Calculated properties

Crystal	Case	Method	Remark	Infrared intensity lost (per cell, as that of one line of the same height) [km/mol]
hydroxylated α-cristobalite SiO2(101) (single silanols, 4.9 OH/nm²)	loss peak (mostly the O-H stretch of hydrogen-bonded OH bonded to Si) in the infrared difference spectrum (after less before, reacting groups only, field normal to the surface, 20 cm-1 line width) of the step Zn-O-H* + HfCl4 → Zn-O-HfCl3* + HCl (earlier: ZnMe2 binds at O-H and loses Me as CH4, then H2O replaces the grafted group's Me with OH, releasing CH4), 1.6 nm² surface cell	r2SCAN+rVV10	not checked against measurements; the product may have lower forms	320